TiNi6Ge (P4/mmm, No. 123), V_Ni^× defect (next to 4 Ge and 8 Ni), 32-atom supercell; MS-B86bl; density of states within about 0.4 eV of the Fermi energy: 0.582 states/eV per atom
alpha-lead(IV) oxide, Sc_Pb defect, substitution level 1/8; HSE06; theoretical maximum bandgap in the neighbourhood of the Fermi energy: 1.004 eV; theoretical energy separation between the highest filled and lowest empty states: 1.004 eV; net spin magnetic moment per cell: 1 Bohr magnetons; largest on-site spin moment: 0.446 Bohr magnetons [lab value: undoped PbO2 (β, P42/mnm): optical gap = 1.7 eV]
Pr2O2Te (I4/mmm), (100) surface, 5.9 Å film; PBEsol; density of states within about 0.2 eV of the Fermi energy: 2.410 states/eV per atom; spin polarization near the Fermi level: 97.48 %; largest on-site spin moment: 1.850 Bohr magnetons
(0 1 0)-oriented CaCuBi surface (Pnma, No. 62), 11.5 Å slab; PBEsol+D3(BJ); electron affinity: 3.13 eV
Nb3MnS6 (P6322); PBEsol+DMFT; largest long-lived d-shell local moment in the paramagnetic state: 4.233 Bohr magnetons; largest instantaneous d-shell magnetic moment: 4.306 Bohr magnetons
WPt2Ni2 (C2/m, No. 12), V_W^× defect, 30-atom supercell; HSE06; density of states within about 0.4 eV of the Fermi energy: 0.632 states/eV per atom
YPtZnAl2 (I4mm, No. 107), Al_Pt^× defect, 25-atom supercell, referenced to the pure elements; PET-OMat-S (machine-learned potential); defect formation energy: 1.99 eV
Ga2Al6As5Sb3 (Cm, No. 8), V_Sb^× defect (site 2 of 3), 48-atom supercell, referenced to the pure elements; r²SCAN; defect formation energy: 2.99 eV
MoCo3Si4 (R3, No. 146), N_i^× defect, 32-atom supercell, referenced to the pure elements; PBEsol; defect formation energy: 1.14 eV
Mn6BSiGe (P-6); PBEsol+DMFT; theoretical Eg: 0.00 eV
AgFeRh4Ga2 (P4/mmm, No. 123); HSE06; net magnetization: 0.64 μB/atom
8H-zinc sulphide (P63mc, No. 186), Ti_Zn defect (site 4 of 4), substitution level 1/24; PBEsol; theoretical energy separation between the highest filled and lowest empty states: 0.000 eV
Ga2Sn2Bi (I4/mmm, No. 139); WC; density of states within about 0.2 eV of the Fermi energy: 0.553 states/eV per atom
Cd3ZnSn2O8 (Imm2), neutral Zn-on-Cd antisite (4-fold site), 28-atom cell, from the pure elements; HSE06 (remark: doubtful: it includes the strain energy of another functional's geometry); defect formation energy: -0.54 eV
Y4Al2O (I4/mmm), (100) surface, 6.8 Å film; HSE06; theoretical Eg: 0.00 eV
(1 0 1)-oriented Hf3Zn2 surface (P4/mmm, No. 123), 9.5 Å slab; HISS (remark: doubtful: it includes the strain energy of another functional's geometry); specific surface energy: 2.07 J/m^2